Simulation summary

| Formula | Space group | Case | Functional | Frequency below which heat is carried (50%) [cm-1] | Frequency below which heat is carried (90%) [cm-1] |
|---|---|---|---|---|---|
| NdCuO2 | R-3m, rhombohedral | calculated at 300 K | DFT (r2SCAN) | 48 | 156 |
| AgGaCr4S8 | F-43m, cubic | calculated at 600 K | DFT (r2SCAN) | 38 | 144 |
| KAlTe2 | I4/mcm, tetragonal | calculated at 600 K | r2SCAN+rVV10 | 46 | 295 |
| monoclinic silicon pyrophosphate | - | calculated at 600 K | DFT (r2SCAN) | 112 | 467 |
| CsV(SO4)2 | P-3, trigonal | calculated at 300 K | r2SCAN+U | 65 | 331 |
| TlTbP2Se6 | P2_1, monoclinic | calculated at 300 K | r2SCAN+rVV10 | 19 | 55 |
| BeGaAlSe4 | I-4 | at 300 K | DFT (r2SCAN) | 47 | 105 |
| LaScTe3 | Pnma, orthorhombic | calculated at 600 K | r2SCAN+rVV10 | 33 | 121 |
| Sr5Bi3F | I4/mcm, tetragonal | calculated at 300 K | r2SCAN+rVV10 | 29 | 102 |
| BaZr(BO3)2 (barium zirconium borate) | R-3c, rhombohedral | calculated at 300 K | DFT (r2SCAN) | 67 | 225 |
| Mn3TiSe6 | R3, rhombohedral | calculated at 300 K | DFT (r2SCAN) | 45 | 94 |
| double perovskite NiMnSc2O6 | - | calculated at 600 K | r2SCAN+U | 80 | 332 |
| Li2NiO2 | Immm | at 600 K | r2SCAN+U | 126 | 276 |
| Ba2SrFe2O6 | I4/mmm, tetragonal | calculated at 600 K | r2SCAN+U | 57 | 315 |
| Ca3Al3N5 | P-1, triclinic | calculated at 600 K | DFT (r2SCAN) | 74 | 401 |
| Ag2Cr2GeS6 | C2/m, monoclinic | calculated at 300 K | DFT (r2SCAN) | 88 | 171 |
| β-lithium metatitanate | C2/c, monoclinic | calculated at 300 K | DFT (r2SCAN) | 107 | 260 |
| NdBi2O4I | P4/mmm, tetragonal | calculated at 600 K | DFT (r2SCAN) | 62 | 288 |
| BaAg2SnS4 | I222 | at 300 K | DFT (r2SCAN) | 23 | 106 |
| zinc-blende beryllium selenide | F-43m, cubic | calculated at 300 K | DFT (r2SCAN) | 113 | 173 |
| CuFeO(PO4) | Pnma | at 300 K | r2SCAN+U | 68 | 182 |
| Ba4OF6 | P4_2/nmc, tetragonal | calculated at 300 K | DFT (r2SCAN) | 38 | 88 |
| YScO3 (yttrium scandate) | R-3, rhombohedral | calculated at 300 K | DFT (r2SCAN) | 69 | 207 |
| L12 NbRh3 | - | calculated at 300 K | DFT (r2SCAN) | 141 | 183 |